Compound & Symmetry & System & Method & Remark & Result \\
\hline
TiSnPtSe$_{6}$ & Cm & - & HSE06+D3(BJ) & - & calculated band gap 0.8 eV \\
Sn$_{2}$Si$_{3}$C$_{4}$Ge & P3m1 & +1% axial strain in the [11$\bar{2}$0] direction & LAK & - & density of states within about 0.2 eV of the Fermi level 0.082 states/eV per atom \\
BaCaGa & I4mm & - & r2SCAN & - & resistivity times mean free path, ρλ (in the basal plane) 17.73 10⁻¹⁶ Ω m²; resistivity times mean free path, ρλ (along c) 30.40 10⁻¹⁶ Ω m² \\
BaIrSiO$_{6}$ & P312 & +2% axial strain in the [11$\bar{2}$0] direction & PBEsol & doubtful & lowest optical phonon at the zone centre (negative if imaginary) 81.07 cm⁻¹ \\
CsPb2F5 & I4/mmm & +0.8% uniaxial strain along [100] & PBEsol & without LO-TO splitting & top optical phonon 317 cm⁻¹ \\
MnAl & P4/mmm & - & mBEEF & - & net moment 1.7 μB per atom \\
CdI2-type HfS$_{2}$ & - & under biaxial strain of +0.75% in the (0001) plane & r2SCAN+D3(BJ) & - & volume 22 Å³ per atom \\
HfTi$_{2}$PtS$_{8}$ & C2/m & - & SevenNet-0 (machine-learned potential) & - & energy of formation -1.1 eV per atom \\
Cd$_{2}$Zn$_{3}$S$_{2}$Te$_{3}$ & R3m & - & r2SCAN & - & mean electron mass 0.13 electron masses \\
LiLaTe2 & P-3m1 & - & PBEsol & - & bulk modulus 30 GPa \\
CaAg$_{2}$Au$_{3}$ & R3m & - & r2SCAN & - & density 11.82 g/cm³; mean distance to the nearest neighbour 2.908 Å; lattice constant a 5.513 Å; lattice constant c 13.55 Å; mean distance from Au to its 6 nearest neighbours 2.759 Å; mean distance from Ag to its 6 nearest neighbours 2.998 Å \\
SnGe4Pb & Imm2 & at 3 GPa & optB88-vdW & - & density of states within about 0.2 eV of the Fermi level 0.150 states/eV per atom \\
Pb$_{3}$CdSnS$_{5}$ & R3m & -1% axial strain in the [0001] direction & RS-DDH & - & calculated smallest direct gap 0.610 eV \\
Ba$_{2}$Bi$_{2}$O$_{2}$Te$_{3}$ & C2/m & - & r2SCAN & - & highest zone-centre vibration of the computed cell 509.5 cm⁻¹ \\
CoNiZn$_{2}$ & P4/mmm & - & PBEsol & - & resistivity times mean free path, ρλ (mean over directions) 12.14 10⁻¹⁶ Ω m²; resistivity times mean free path, ρλ (in the basal plane) 11.13 10⁻¹⁶ Ω m²; resistivity times mean free path, ρλ (along c) 14.82 10⁻¹⁶ Ω m²; Poisson's ratio (Hill average) 0.316; longitudinal speed of sound in a polycrystal 5.577 km/s; transverse speed of sound in a polycrystal 2.890 km/s \\
Hf3NbCN3 & Immm & - & PBEsol+DMFT & - & largest lasting moment of a d shell in the paramagnet 0.124 μB; largest instantaneous moment of a d shell 1.634 μB; mass enhancement of the quasiparticles 1.051 \\
Mo2IrNiCu2Al2 & P-4m2 & - & HSE06 & - & calculated band gap 0.0 eV \\
Ba$_{2}$MgCdZn$_{2}$Se$_{6}$ & C2/m & under biaxial strain of +0.8% in the (010) plane & PBEsol & - & static permittivity 16 \\
CsCaInBr$_{2}$Cl$_{4}$ & C2 & - & HSE06 & - & calculated band gap 4.6 eV \\
LaYV$_{2}$O$_{8}$ & I$\bar{4}$ & - & LDA & - & volume 12 Å³ per atom \\
Ca2La2O2S3 & C2/m & - & PBEsol & doubtful: it relaxed to a cell whose proportions differ from the given one's by over 8% & bulk modulus 67 GPa \\
AgHg$_{2}$GaTe$_{4}$ & I$\bar{4}$2m & - & r2SCAN & - & volume 33 Å³ per atom \\
CuAgSe$_{4}$O$_{10}$ & P$\bar{1}$ & - & r2SCAN+D4 & - & volume 15 Å³ per atom \\
BaCN$_{2}$ & R$\bar{3}$m & - & PBEsol & - & volume 20 Å³ per atom \\